{"compound": "Ca3MgCdAl", "space_group": "I4/mmm", "method": "LDA (VWN)", "remark": "doubtful: it includes the strain energy of another functional's geometry", "formation energy referenced to the P4/mmm phases of Ca3Mg2Al and Ca3Cd2Al [meV per atom]": 2.411}